DFT results

Mg2ZnAl6 in C2/m by HSE06 hybrid DFT => volume 18.5 Å³/atom
ScInN2 in R-3m, No. 166, under an applied pressure of 3 GPa by HSE06 hybrid DFT => calculated smallest direct gap 3.779 eV
hcp Li in P63/mmc by PET-OMAD-S (machine-learned potential) => bulk modulus 13 GPa; vs measured: Li (phase not stated): bulk modulus = 11.6 GPa (measurement temperature between 1 and 300 K)
HfAuIn in F-43m, No. 216 by MN12-SX => calculated smallest direct gap 1.323 eV
CsNaMg2P2 in P4mm, No. 99 by PET-MAD-S 1.6+D3(BJ) (machine-learned potential) => formation energy -0.76 eV/atom
TiTaGaC in P-3m1, No. 164 by DFT (PBEsol) => density of states within about 0.2 eV of the Fermi level 0.289 states/eV per atom, shear modulus (Hill average) 123.0 GPa, Young's modulus (Hill average) 300.2 GPa, elastic constant C11 343.3 GPa, elastic constant C12 96.89 GPa, elastic constant C13 106.0 GPa
BiSbSTe2 in Cm, No. 8, uniaxially strained by +2% along [010] by r2SCAN+D3(BJ) => lattice constant a 20.15 Å, lattice constant b 4.284 Å, lattice constant c 7.263 Å, density 6.608 g/cm³, mean distance to the nearest neighbour 2.898 Å, shortest distance from Te to its first shell of neighbours 2.919 Å
Ta5Mo3 in P4/mmm, No. 123 by EAM (force field) => bulk modulus 210 GPa
CdHg2ZnTeS3 in Amm2, No. 38, applied [010]–[001] shear of +6.75% by r2SCAN meta-GGA (remark: without LO-TO splitting) => highest zone-center phonon frequency 289 cm-1
In2Ga2Al3N7 in R3m, No. 160 by PET-OMat-S (machine-learned potential) => volume 12.4 Å³/atom
VTaCSe2 in P3m1, No. 156, (11-20) biaxial strain, ε = +0.75% by rVV10 (remark: without LO-TO splitting) => highest zone-center phonon frequency 558 cm-1
SrRhF6 in R-3, No. 148 by DFT (PBEsol) (remark: without LO-TO splitting) => highest zone-center phonon frequency 603 cm-1
L12 PtNi3 in Pm-3m, +1.5% biaxial strain in the (001) plane, other dimensions held by DFT-LDA => density of states within about 0.2 eV of the Fermi level 1.728 states/eV per atom, mean Fermi velocity 2.463 10⁵ m/s, spin polarisation near the Fermi level -64.75 %, largest spin moment on one atom 0.719 μB
MnAu2 in Immm, No. 71 by TPSS (remark: doubtful: it includes the strain energy of another functional's geometry) => formation energy -0.13 eV/atom
CaPdRuSi2 in F222 by r2SCAN meta-GGA => volume 16.9 Å³/atom
ilmenite-type ZnTiO3 in R-3 by evGW@r2SCAN => calculated smallest direct gap 6.186 eV; vs measured: band gap = 3.1 eV